First-principles data

- Mo3TaS8 (space group P-6m2), (0001) biaxial strain, ε = +4.5%: vdW-DF-cx density of states within about 0.4 eV of the Fermi energy 0.201 states/eV per atom, strain energy 57.92 meV atom⁻¹, average in-plane stress (tensile positive) 10.67 GPa
- Ti3V2Ge3 (space group P63/mcm), -1.6% uniaxial strain along [0001]: SCAN density of states within about 0.4 eV of the Fermi energy 0.661 states/eV per atom